{"formula": "H atom loss from gas-phase CoH(CO)₃⁻ to give Co(CO)₃⁻", "xc": "ωB97M-V//ωB97X-D3(BJ)", "remark": "not checked against measurements; unsure, as CCSD(T) disagrees; the double hybrid and the other functionals disagree", "dissociation energy at 0 K [eV]": 2.51}
{"formula": "I atom loss from gas-phase RuI₂⁻ to give RuI⁻", "xc": "ωB97M-V//ωB97X-D3(BJ)", "remark": "not checked against measurements", "dissociation energy at 0 K [eV]": 4.16}
{"formula": "bond cleavage in isolated C₇F₈⁻ giving C₆F₅ + CF₃⁻", "case": "parent molecule: octafluorotoluene", "xc": "ωB97M-V//ωB97X-D3(BJ)", "remark": "not checked against measurements", "dissociation energy at 0 K [eV]": 3.67}
{"formula": "the gas-phase dissociation TaEtCl3⁻ → TaCl3 + C2H5⁻", "xc": "ωB97M-V//ωB97X-D3(BJ)", "remark": "not checked against measurements; a ground state's spin is unsure; spin-contaminated", "dissociation energy at 0 K [eV]": 4.33}
{"formula": "gas-phase dissociation TaF5(NHMe2)⁺ (in loosely held pieces) → TaF5 + HNMe2⁺", "xc": "ωB97M-V//ωB97X-D3(BJ)", "remark": "not checked against measurements", "dissociation energy at 0 K [eV]": 0.46}
{"formula": "the gas-phase dissociation W(OMe)4⁻ → W(OMe)3⁻ + OCH3", "xc": "ωB97M-V//ωB97X-D3(BJ)", "remark": "not checked against measurements", "dissociation energy at 0 K [eV]": 4.18}
{"formula": "gas-phase dissociation 4-MeC6H4NH2⁺ → C6H6N⁺ (SMILES Nc1cc[c]cc1) + CH3", "case": "parent molecule: 4-methylaniline", "xc": "ωB97M-V//ωB97X-D3(BJ)", "remark": "not checked against measurements", "dissociation energy at 0 K [eV]": 4.73}
{"formula": "the gas-phase dissociation GeH3(OiPr)⁻ → GeH2(OiPr)⁻ + H", "xc": "ωB97M-V//ωB97X-D3(BJ)", "remark": "not checked against measurements; the ion is at best metastable", "dissociation energy at 0 K [eV]": 0.96}
{"formula": "gas-phase dissociation Ta(NtBu)Cl3⁺ → TaCl3⁺ + NtBu", "xc": "ωB97M-V//ωB97X-D3(BJ)", "remark": "not checked against measurements", "dissociation energy at 0 K [eV]": 4.64}
{"formula": "gas-phase dissociation CF3Cl⁻ (much stretched) → CF2Cl + F⁻", "xc": "ωB97M-V//ωB97X-D3(BJ)", "remark": "not checked against measurements", "dissociation energy at 0 K [eV]": 2.31}
{"formula": "Br atom loss from gas-phase CBr₃I⁻ to give CBr₂I⁻", "xc": "ωB97M-V//ωB97X-D3(BJ)", "remark": "not checked against measurements", "dissociation energy at 0 K [eV]": 1.69}
{"formula": "the gas-phase dissociation TaCl5(CO)⁺ → TaCl4(CO)⁺ + Cl", "xc": "ωB97M-V//ωB97X-D3(BJ)", "remark": "not checked against measurements", "dissociation energy at 0 K [eV]": 0.69}
{"formula": "gas-phase dissociation Zr(NMe2)3⁻ → Zr(NMe2)2 + NMe2⁻", "xc": "ωB97M-V//ωB97X-D3(BJ)", "remark": "not checked against measurements; a ground state's spin is unsure; spin-contaminated; more diffuse functions might bind the anion more", "dissociation energy at 0 K [eV]": 3.46}
{"formula": "gas-phase dissociation ZrF4(OH2)⁺ (in loosely held pieces) → ZrF4 + H2O⁺", "xc": "ωB97M-V//ωB97X-D3(BJ)", "remark": "not checked against measurements; DFT may falsely share the charge between the ion's pieces", "dissociation energy at 0 K [eV]": 1.38}
{"formula": "gas-phase dissociation B(CH2tBu)Cl2⁻ → B(CH2tBu)Cl + Cl⁻", "xc": "ωB97M-V//ωB97X-D3(BJ)", "remark": "not checked against measurements", "dissociation energy at 0 K [eV]": 1.71}
{"formula": "unimolecular gas-phase decomposition of the rearranged ZrH₂F₂ monocation to ZrH₂F + F⁺", "xc": "ωB97M-V//ωB97X-D3(BJ)", "remark": "not checked against measurements", "dissociation energy at 0 K [eV]": 15.71}
{"formula": "CF₃CFCl + F⁺ dissociation channel of isolated C₂F₅Cl⁺", "case": "parent molecule: chloropentafluoroethane", "xc": "ωB97M-V//ωB97X-D3(BJ)", "remark": "not checked against measurements", "dissociation energy at 0 K [eV]": 10.55}
{"formula": "gas-phase dissociation Si(NMe2)(OEt)⁺ → Si(NMe2) + OEt⁺ (rearranged)", "xc": "ωB97M-V//ωB97X-D3(BJ)", "remark": "not checked against measurements", "dissociation energy at 0 K [eV]": 2.85}
{"formula": "gas-phase bond cleavage in WOCl⁻ yielding WCl + O⁻", "xc": "ωB97M-V//ωB97X-D3(BJ)", "remark": "not checked against measurements; a ground state's spin is unsure", "dissociation energy at 0 K [eV]": 7.95}
{"formula": "gas-phase process SnH₂(PH₃)⁻ → SnH₂⁻ + PH₃ (parent anion made up of loosely bound fragments)", "xc": "ωB97M-V//ωB97X-D3(BJ)", "remark": "not checked against measurements", "dissociation energy at 0 K [eV]": 0.11}
{"formula": "the gas-phase dissociation Al(iBu)2⁺ → Al(iBu)⁺ + iBu", "xc": "ωB97M-V//ωB97X-D3(BJ)", "remark": "not checked against measurements", "dissociation energy at 0 K [eV]": 3.43}
{"formula": "the gas-phase dissociation H2NO⁺ → NH2 + O⁺", "xc": "ωB97M-V//ωB97X-D3(BJ)", "remark": "not checked against measurements; unsure, as CCSD(T) disagrees", "dissociation energy at 0 K [eV]": 8.52}
{"formula": "F atom loss from gas-phase IrF₂Cl⁻ to give IrFCl⁻", "xc": "ωB97M-V//ωB97X-D3(BJ)", "remark": "not checked against measurements; a ground state's spin is unsure", "dissociation energy at 0 K [eV]": 3.69}
{"formula": "gas-phase dissociation HfCp(OMe)3⁻ → Hf(OMe)3⁻ + Cp", "xc": "ωB97M-V//ωB97X-D3(BJ)", "remark": "not checked against measurements; the ion is at best metastable", "dissociation energy at 0 K [eV]": 3.06}
{"formula": "gas-phase dissociation AsH2(OSiMe3)⁻ → AsH2 + OSiMe3⁻", "xc": "ωB97M-V//ωB97X-D3(BJ)", "remark": "not checked against measurements", "dissociation energy at 0 K [eV]": 0.52}
{"formula": "gas-phase dissociation ZnMe(NMe2)⁻ → Zn(NMe2)⁻ + CH3", "xc": "ωB97M-V//ωB97X-D3(BJ)", "remark": "not checked against measurements; the ion is at best metastable", "dissociation energy at 0 K [eV]": 1.53}
{"formula": "the gas-phase dissociation WSF3⁺ → WSF2⁺ + F", "xc": "ωB97M-V//ωB97X-D3(BJ)", "remark": "not checked against measurements", "dissociation energy at 0 K [eV]": 5.57}
{"formula": "gas-phase dissociation Ni(CO)2(py)⁺ → Ni(CO)2 + pyridine⁺", "case": "py: pyridine", "xc": "ωB97M-V//ωB97X-D3(BJ)", "remark": "not checked against measurements; the double hybrid and the other functionals disagree", "dissociation energy at 0 K [eV]": 4.07}
{"formula": "gas-phase formation of Cl⁻ and Ga(NH₃) from the loosely held adduct GaCl(NH₃)⁻", "xc": "ωB97M-V//ωB97X-D3(BJ)", "remark": "not checked against measurements; the ion is at best metastable; a dipole-bound anion wouldn't show in this basis", "dissociation energy at 0 K [eV]": 1.21}
{"formula": "the gas-phase dissociation HfHF3⁻ → HfF3 + H⁻", "xc": "ωB97M-V//ωB97X-D3(BJ)", "remark": "not checked against measurements", "dissociation energy at 0 K [eV]": 2.89}
{"formula": "gas-phase dissociation S(OH)(OiPr)⁻ (rearranged) → S(OH) + OiPr⁻", "xc": "ωB97M-V//ωB97X-D3(BJ)", "remark": "not checked against measurements", "dissociation energy at 0 K [eV]": 2.27}
{"formula": "gas-phase reaction NHBr⁻ (weakly bound complex) → NH⁻ + Br", "xc": "ωB97M-V//ωB97X-D3(BJ)", "remark": "not checked against measurements", "dissociation energy at 0 K [eV]": 3.38}